Simulation summary

compound & symmetry & system & functional & zero-phonon energy for electron capture at a centre of charge -2 [eV] & relaxation energy for electron capture in charge state -2 [eV] & mean phonon energy Eph for capture of an electron by the -2 charge state [meV] & HR factor S, lower limit (e⁻ capture, charge state -2) & classical energy barrier to non-radiative electron capture by the defect in charge state -2 [eV] & emission linewidth at 300 K for electron capture by the -2 charge state [eV] \\
\hline
B-Ta2O5 & C2/c & Ag on Ta's site & r2SCAN with HSE06 band edges & 2.57 & 0.98 & 76 & 12.9 & 0.64 & 0.68 \\